{"formula": "orthorhombic ordered In0.4Al0.6P0.8As0.2", "sg": "Imm2", "case": "(100)-oriented surface, 8.0 Å thick film", "xc": "DFT (PBE)", "ionisation energy [eV]": 5.69}
{"formula": "In6P3Sb2As", "sg": "Cm", "xc": "DFT (PBEsol)", "lattice parameter a [angstrom]": 7.492, "lattice parameter b [angstrom]": 13.00, "lattice constant c [angstrom]": 7.521, "crystal density [g cm⁻³]": 5.288, "avg. NN distance rNN [angstrom]": 2.602, "lattice parameter β (conventional cell) [°]": 109.3}
{"formula": "Pb2TeS", "sg": "R-3m", "case": "(11-20) surface, 4.4 Å film", "xc": "DFT (LDA)", "remark": "doubtful: it includes the strain energy of another functional's geometry", "γ_surf [J m-2]": 0.30}
{"formula": "trigonal ordered In0.75Ga0.25Se0.75S0.25", "sg": "P3m1", "case": "neutral Ga vacancy, relative to the pure elements, supercell of 32 atoms", "xc": "PBEsol+D3(BJ)", "remark": "doubtful: it includes the strain energy of another functional's geometry", "E_f [eV]": 2.25}
{"formula": "tetragonal lanthanum manganese iron silicide (La2MnFeSi2)", "sg": "P-4m2", "case": "neutral Mn vacancy, 24-site supercell", "xc": "DFT (LDA)", "density of electronic states g(E) within roughly 0.4 eV on either side of the Fermi level [states/eV per atom]": 1.036, "degree of spin polarisation around EF [%]": -22.27, "net spin magnetic moment per cell [μB]": 5.375, "maximum atom-resolved spin moment [μB]": 2.035}
{"formula": "orthorhombic tungsten molybdenum silicide (W2MoSi6)", "sg": "Fmmm", "xc": "MACE-MPA-0 (machine-learned potential)", "lowest zone-center optical phonon frequency (negative if imaginary) [cm^-1]": 118.1}
{"formula": "monoclinic hafnium aluminum niobium carbide (HfAl4NbC6)", "sg": "C2/m", "xc": "DFT (PBE)", "crystal density [g cm⁻³]": 5.878, "avg. NN distance rNN [angstrom]": 2.154, "lattice parameter a [angstrom]": 5.475, "lattice parameter b [angstrom]": 9.064, "lattice constant c [angstrom]": 5.477, "lattice parameter β (conventional cell) [°]": 110.2}
{"formula": "tetradymite-type Sb2SeTe2", "sg": "R-3m", "case": "sheet, 1 layer", "xc": "DFT (LDA)", "ionisation energy [eV]": 5.15}